DFT results

r2SCAN+rVV10 gives the reaction O-H* + WF6 → O-WF5* + HF (first ligand exchange) on hydroxylated bixbyite In2O3(111) with 3.4 bridging OH/nm² (1.78 nm² cell) (remark: other bonds change too) a r(W-O), bond formed, in the product geometry of 1.75 Å.
HSE06 on r2SCAN geometries predicts that an O atom (bonded to 3 In and 1 Zn at 2.06 to 2.24 Å) in amorphous oxide with a metal composition of In:Ga:Zn = 4:1:1 (defect-free, quenched sample 7) (remark: such values missed their lab check; a learned potential made the glass) has a nuclear quadrupole coupling constant C_Q of ¹⁷O of -3.09 MHz.
HSE06 ΔSCF on r2SCAN+rVV10 geometries predicts that a C atom (in C5HF6O2; bonded to 3 F and C; one of 2 alike) of reacted hexafluoroacetylacetone (enol) (split into C5HF6O2 (on Y) and H (on O)) on hydroxylated bixbyite Y2O3(111) surface with 3.1 bridging OH groups per nm² (coverage 0.52 per nm²) (remark: its lab check passed, but had no case like this; other products may be lower; less sure, as electrons probably drifted into a level that the hole pulls down) has a C 1s core-level binding energy (CLBE, from the surface's pre-adsorption vacuum level, aligned to one measured peak) of 297.21 eV.
PBEsol on r2SCAN+rVV10 geometries predicts that a free-standing HfO2 slab (parent phase: antipolar orthorhombic Pbca, orientation: (001), cation layers: 6) (indexed on a 10.0 × 5.2 × 5.0 Å cell, bare, doped with 2 N for O and 1 O vacancy per 52 Å² cell, dopants in the second cation layer) (remark: not checked against measurements; includes a move of the O vacancy to the surface) has a N dopant formation energy with NH3 as the source and H2O as the sink of 2.361 eV per N and a Δ(E_vac,near − E_vac,far) on doping (faces near to and far from the dopants) of -0.09 eV.
DD-r2SCAN gives a complex of a Zn-site vacancy and a H interstitial defect in ZnSe (in its lowest form at each charge) (remark: not checked against measurements) a charge-state -1 relaxation volume, Fermi level pinned to the valence band edge of -6.0 Å³, a V_rel (q = -1, E_F = CBM) of -17.2 Å³, a sensitivity of the defect formation energy to biaxial tensile strain in the (001) plane, charge state -1, electron chemical potential at the VBM of 21 meV/%, a rate of change of the formation energy with uniaxial-stress tensile strain along [110], q = -1, Fermi energy at the valence band edge, lowest value over orientations of 4 meV/% and an upper limit over orientations of the formation energy vs. tensile strain slope, uniaxial stress along [110], charge -1, Fermi energy at the valence band edge of 17 meV/%.
r²SCAN gives an O atom (bonded to 2 Ga and 1 Zn; 3.65 Å from the defect) at an O vacancy holding two H (charge +2; as one H on metal and a hydroxyl; the missing O was bonded to 1 In, 1 Ga and 1 Zn; nearest metals Ga at 2.1 Å, Zn at 2.2 Å, In at 2.7 Å, Ga at 2.8 Å and Zn at 3.1 Å) in amorphous oxide with a metal composition of In:Ga:Zn = 1:4:1 (remark: such values missed their lab check; a learned potential made the glass) a nuclear quadrupole coupling constant C_Q of ¹⁷O of 5.39 MHz and a quadrupole asymmetry parameter η of 0.41.
GGA-PBEsol gives the band of the O-H stretch of weakly hydrogen-bonded OH bonded to Si (the higher in wavenumber of 2 such; 2 modes per cell) at the reacting site before the step O-SiMe3* + Si2Cl6 → O-Si(SiCl3)Cl2* + SiMe3Cl (earlier: SiMe3(NMe2) binds at O-H and loses NMe2 as HNMe2; SiCl3 = trichlorosilyl) on α-cristobalite SiO2(101) slab bearing 4.9 single silanols (≡Si-OH) per square nanometer of surface (1.6 nm² cell) (remark: such values missed their lab check in r2SCAN+rVV10) an intensity-weighted band centre (harmonic) of 3575 cm^-1.
r2SCAN+rVV10 predicts that O-covered Ag(100) at a coverage of 6.0 O atoms/nm², starting from the clean surface (1.33 nm² cell) (remark: this method missed its lab check on level shifts) has a φ of 5.10 eV and a ΔΦ relative to the unmodified surface of 0.83 eV.
rev-vdW-DF2 predicts that the band of the O-H stretch of OH bonded to two Al (the higher in wavenumber of 2 such; 2 modes per cell) at the reacting site before the step O-H* + Ru(EtCp)2 → O-Ru(EtCp)* + EtCpH on OH-terminated α-Al2O3(0001) with 15.3 bridging OH nm⁻² (1.4 nm² cell) has a mean bond distance of the stretching bonds of 0.968 Å.
RPBE on rescaled r2SCAN geometries predicts that an I interstitial defect in Ni3Al in Pm-3m (another low site, I takes a site of Al and pushes that atom out, I next to 11 Ni, one Al atom moved from its own site to a site of Ni, host Ni displaced off the lattice sites, 0.32 Å from the nearest ideal Al site) (remark: not checked against measurements; run without spin, though r2SCAN would give the crystal moments; the lowest interstitial has a host atom off its site, which may take a high barrier to reach; the small cell strains the interstitial, raising its energy) has a relative energy (above r2SCAN's most stable site, which has I next to 12 Ni, one Al atom moved from its own site to a site of Ni, host Ni displaced off the lattice sites; without zero-point energy) of 0.01 eV.
r2SCAN-D4//ωB97X-D3(BJ) predicts that the gas-phase ion-pair formation e⁻ + SiF3(iPr-amd) → SiF3⁻ + iPr-amd⁺ (rearranged) + e⁻ (iPr-amd: N,N'-diisopropylacetamidinato) (remark: not checked against measurements) has a 0 K thermochemical threshold energy of 8.00 eV.
harmonic transition-state theory on r2SCAN+rVV10//rev-vdW-DF2 predicts that the reaction Ru(hfac)2(CO)2* → Ru(hfac)2(CO)* + CO* on Ru(0001) precovered with 5.0 O per nm² (1.59 nm² cell, hfac: hexafluoroacetylacetonate) (remark: the same calculation in rev-vdW-DF2 missed its lab check on clean surfaces' barriers; any barrier to entering the layer is left out; may be too fast, as any rise to the separated fragments isn't counted) has a log10 of the unblocked reaction probability per gas-surface encounter at 300 °C (no blocking by the layer) of 0.0.
r2SCAN+rVV10//rev-vdW-DF2 predicts that Ta(CH3O)4(NH3)* dissociation into Ta(CH3O)4* + NH3* on the nitrogen-terminated (10-11) surface of ε-TaN (remark: this method puts whole depositions too far uphill) has a ΔE_rxn (species adsorbed separately) of -1.02 eV.
GGA-PBEsol predicts that fluorite CoSi2 Σ9 (221)[1-10] symmetric tilt grain boundary with P replacing Si (0.79 solute atoms per nm²) (remark: not checked against measurements) has an E_seg at the most stable site vs. the same site type in bulk CoSi2 (negative if bound) of -0.30 eV.
HSE06-D3//r2SCAN+rVV10 gives SiH3(NiPr2) adsorbed on germanium (100)-(2×1) with one OH and one H on every dimer, the OH groups lined up on the same side of the row (coverage 0.78 per nm², reacted: split into SiC6H17NO (with OH from the surface, unbound) and H (on Ge), 1 Si-H bond opened) (remark: not checked against measurements; other products may be lower) an adsorption energy with surface reaction, referenced to the gas-phase molecule (exothermic negative) of -1.65 eV.
r2SCAN ΔSCF gives a complex of an Al atom occupying a Ga lattice site and a Ge atom occupying a Ga lattice site in GaN (charge +1, atom: Al with 4 N at 1.88 to 1.94 Å, part of the defect) (remark: such values missed their lab check, which had only other elements) a ΔE_B(Al 2p) relative to Al_Ga (q = 0) of 0.50 eV, an Al 2p initial-state CLS vs. Al_Ga (q = 0) of 0.50 eV and a final-state contribution to the Al 2p core-level shift relative to Al on the Ga site in charge state 0 of 0.00 eV.